First-principles data

an independent-particle absorption spectrum (r2SCAN+rVV10, shifted to HSE06's gap) predicts that HfZrBr4 (space group P-6m2) (gap: HSE06, wavelength: 589, thickness: 500) has a calculated blueshift of the optical absorption onset from the electronic band gap of 0.81 eV, a spread in the absorption edge across light polarizations of 0.02 eV, an optical absorption coefficient α at 589 nm of 21.02 per μm, a theoretical maximum solar cell efficiency for a film 500 nm thick of 12.0 %, an index of refraction at 589 nm of 4.61 and a birefringence at 589 nm of 2.930.